Crystal & System & Functional & Remark & Result \\
\hline
Cl-passivated 2×1 Si(100) surface with each dimer atom capped by a single Cl & one impact of a neutral 50 eV Ar atom, incident at 55° from the normal, on a line that passes 0.91 Å from Cl 1.9 Å above the top and 1.65 Å from Si 1.2 Å below the top, slab at 0 K & PBEsol molecular dynamics & not checked against measurements; one trajectory, not a mean & greatest depth of the Ar (below the host's highest atom, negative above it) 0.66 Å; greatest recoil energy of any of the slab's atoms 18.04 eV \\
bare Si0.5Ge0.5(100), with buckled dimers (p(2×2)) & one impact of a neutral 50 eV Ar atom, incident along the normal, aimed at a point 0.1 Å from the highest atom, which is Ge, on a line that passes 0.09 Å from Ge at the top and 1.84 Å from Ge 1.7 Å below the top, slab at 0 K & r2SCAN molecular dynamics & the slab is thin for this impact; one trajectory, not a mean & greatest depth of the Ar (below the host's highest atom, negative above it) -1.11 Å \\
pristine Ru(0001) & one impact of a neutral 75 eV Ar atom, θ_i = 0° from the normal, aim point 0.1 Å off the topmost Ru, impact parameter b = 0.10 Å (top Ru) and 1.48 Å (Ru, 2.0 Å deep), T_slab = 0 K & r2SCAN molecular dynamics & one trajectory, not a mean & greatest depth of the Ar (below the host's highest atom, negative above it) -1.08 Å; closest approach of the projectile to any Ru atom 1.20 Å; greatest recoil energy of any of the slab's Ru atoms 51.92 eV \\
α-quartz SiO₂(0001) with 9.7 geminal silanol groups/nm², dosed with 2.8 HF/nm² & one impact of a neutral 50 eV Ar atom, incident along the normal, on a line that passes 1.49 Å from H 2.4 Å above the top and 1.65 Å from O 1.6 Å above the top, slab at 0 K & r2SCAN molecular dynamics & one trajectory, not a mean & greatest depth of the Ar (below the host's highest atom, negative above it) 1.60 Å; closest approach of the projectile to any H atom 1.59 Å; closest approach of the projectile to any O atom 1.47 Å; closest approach of the projectile to any Si atom 2.60 Å \\